Formula	System	Theory	O-C bond length within the adsorbate [Å]
adsorbed CO2 on Ir(111) with preadsorbed CH at 3.9 per nm²	simulation cell of 1.03 nm² in the surface plane	rev-vdW-DF2	1.17
CO2/Ni(111) adsorption system	-	rev-vdW-DF2	1.17